nickel palladium silicide (NiPd₅Si₃) (No. 38) by MACE-MPA-0 (machine-learned potential) (remark: doubtful: the cell and its end members may not have kept one structure) -> mixing energy relative to Pd₂Si and Ni₂Si in the P6̄2m structure 49.80 meV/atom